Simulation summary

[HSE06] ZnO, silver substituting for zinc, charge +1, spin 1, about Cs symmetry, nucleus: Zn with 4 O at 1.95 to 2.01 Å, 3.41 Å from the atom with the most spin, mean of 2 alike (remark: the isotropic part lacks core polarization): ⁶⁷Zn isotropic hyperfine interaction A_iso = -5.88 MHz, axial hyperfine parameter b(⁶⁷Zn) (where A∥ = a + 2b) = -0.63 MHz